Computed values

According to DFT-HSE06, Na2O2Zn [P2_1/c] has a calculated smallest valence-to-conduction band gap at the same k-point of 2.938 eV.
According to DFT-PBE, GeHfPd [P4/nmm] has an average volume per atom of 18.5 Å³/atom.
According to MACE-MPA-0+D3(BJ) (machine-learned potential), M'-O4TaY (uniaxial [100] strain of +1.6%, laterally clamped) has an energy relative to the unstrained structure of 2.955 meV atom⁻¹ and an applied uniaxial stress (σ > 0 for tension) of 4.683 GPa.
According to SevenNet-0 (machine-learned potential), S2Sr [I4/mcm] has a bulk modulus B0 of 42 GPa.
At the DFT (LDA) level, Ba2O6SnTi [P4/mmm] (under an applied pressure of 6 GPa) shows a calculated smallest valence-to-conduction band gap at the same k-point of 2.079 eV.
According to revTPSS, Sr2TiPbO6 [Fm-3m] (remark: doubtful: it includes the strain energy of another functional's geometry) has an E_form of -2.42 eV per atom.
According to DFT (LDA), ordered SnSe0.5Te0.5 [R-3m] (uniaxial [1-100] strain of +4.5%, laterally clamped) has an energy relative to the unstrained structure of 15.72 meV atom⁻¹ and an applied uniaxial stress (σ > 0 for tension) of 3.778 GPa.
At the GLLB-SC level, Zn8S7Se [P3m1] shows a calculated electronic band gap of 2.66 eV.